transition-state theory on r²SCAN+rVV10 with RPBE's prefactor predicts that a single Ru adatom on one layer of pseudomorphic Cu on Co(0001) (remark: not checked against measurements; the added element's arrangement is assumed; only a scale, as the barrier is under 3 kT) has a single-path hopping rate in the most favorable direction at 25 °C of 5.9e+11 s⁻¹, a single-path hopping rate in the most favorable direction at 100 °C of 7.1e+11 s⁻¹, a single-path hopping rate in the most favorable direction at 250 °C of 8.8e+11 s⁻¹ and a single-path hopping rate in the most favorable direction at 400 °C of 9.9e+11 s⁻¹. transition-state theory on PBEsol with r²SCAN+rVV10's prefactor gives a single Ru adatom on Cu(111) with Pt in a quarter of its top layer (remark: not checked against measurements; the added element's arrangement is assumed) a single-path hopping rate in the most favorable direction at 25 °C of 2.8e+09 s⁻¹, a single-path hopping rate in the most favorable direction at 100 °C of 1.1e+10 s⁻¹ and a single-path hopping rate in the most favorable direction at 250 °C of 4.8e+10 s⁻¹.